Calculated properties

1. LuNiGe2 [Immm, No. 71]: DFT-r2SCAN mean Bader basin volume V_Bader of Lu 14.6 Å³, mean Bader basin volume V_Bader of Ni 14.3 Å³, mean Bader basin volume V_Bader of Ge 19.2 Å³
2. Co3Cr4(PO4)6 [P-1, No. 2]: r²SCAN+U mean Bader basin volume V_Bader of Co 10.3 Å³, mean Bader basin volume V_Bader of Cr 7.8 Å³, mean Bader basin volume V_Bader of P 2.7 Å³, mean Bader basin volume V_Bader of O 13.3 Å³
3. Ca2AuGe [P4/mmm, No. 123]: DFT-r2SCAN mean Bader basin volume V_Bader of Ca 13.9 Å³, mean Bader basin volume V_Bader of Au 32.7 Å³, mean Bader basin volume V_Bader of Ge 33.6 Å³
4. ZrAl7 [Fm-3m, No. 225]: DFT-r2SCAN mean Bader basin volume V_Bader of Zr 16.2 Å³, mean Bader basin volume V_Bader of Al 16.9 Å³
5. Sc3HfPt4 [Pmmm, No. 47]: DFT-r2SCAN mean Bader basin volume V_Bader of Sc 10.2 Å³, mean Bader basin volume V_Bader of Hf 12.5 Å³, mean Bader basin volume V_Bader of Pt 25.1 Å³
6. CoAl5 [Pmma, No. 51]: DFT-r2SCAN mean Bader basin volume V_Bader of Co 31.5 Å³, mean Bader basin volume V_Bader of Al 12.1 Å³
7. Zr3CuC [Cmcm]: DFT-r2SCAN mean Bader basin volume V_Bader of Zr 16.0 Å³, mean Bader basin volume V_Bader of Cu 23.1 Å³, mean Bader basin volume V_Bader of C 15.0 Å³
8. CsCeSiS4 [Pnma, No. 62]: r²SCAN+rVV10 mean Bader basin volume V_Bader of Cs 38.1 Å³, mean Bader basin volume V_Bader of Ce 20.2 Å³, mean Bader basin volume V_Bader of Si 5.4 Å³, mean Bader basin volume V_Bader of S 31.9 Å³
9. BiIn3Te2 [I4/mmm, No. 139]: r²SCAN+rVV10 mean Bader basin volume V_Bader of Bi 35.1 Å³, mean Bader basin volume V_Bader of In 23.6 Å³, mean Bader basin volume V_Bader of Te 36.4 Å³
10. Cs2KAuF6 [Fm-3m, No. 225]: DFT-r2SCAN mean Bader basin volume V_Bader of Cs 35.5 Å³, mean Bader basin volume V_Bader of K 17.6 Å³, mean Bader basin volume V_Bader of Au 14.8 Å³, mean Bader basin volume V_Bader of F 16.0 Å³
11. Sc4SnCSb [Cmcm, No. 63]: DFT-r2SCAN mean Bader basin volume V_Bader of Sc 11.9 Å³, mean Bader basin volume V_Bader of Sn 41.8 Å³, mean Bader basin volume V_Bader of C 16.6 Å³, mean Bader basin volume V_Bader of Sb 41.2 Å³
12. La3CuSi2 [Pnma, No. 62]: DFT-r2SCAN mean Bader basin volume V_Bader of La 25.9 Å³, mean Bader basin volume V_Bader of Cu 18.7 Å³, mean Bader basin volume V_Bader of Si 30.8 Å³
13. Mg2CoRuSb2 [Ibam, No. 72]: DFT-r2SCAN mean Bader basin volume V_Bader of Mg 6.3 Å³, mean Bader basin volume V_Bader of Co 15.5 Å³, mean Bader basin volume V_Bader of Ru 21.4 Å³, mean Bader basin volume V_Bader of Sb 31.8 Å³
14. Ca2RhPd3Ge4 [P-4m2, No. 115]: DFT-r2SCAN mean Bader basin volume V_Bader of Ca 13.6 Å³, mean Bader basin volume V_Bader of Rh 20.3 Å³, mean Bader basin volume V_Bader of Pd 21.2 Å³, mean Bader basin volume V_Bader of Ge 18.1 Å³
15. SrYSe2 [R-3m, No. 166]: r²SCAN+rVV10 mean Bader basin volume V_Bader of Sr 18.9 Å³, mean Bader basin volume V_Bader of Y 16.4 Å³, mean Bader basin volume V_Bader of Se 35.2 Å³
16. Ca2SeBr2 [P-3m1, No. 164]: r²SCAN+rVV10 mean Bader basin volume V_Bader of Ca 13.7 Å³, mean Bader basin volume V_Bader of Se 38.0 Å³, mean Bader basin volume V_Bader of Br 40.6 Å³